Calculations on TlCs$_{3}$Te$_{4}$ (Immm) with r²SCAN+rVV10 yield an electron mass parallel to the b-axis of 0.13 m_0 and an electron mass parallel to the a-axis of 2.0 m_0. With DFT-r2SCAN, we obtain for ScMg2Pd9 (P4/mmm) a bulk modulus of 147 GPa.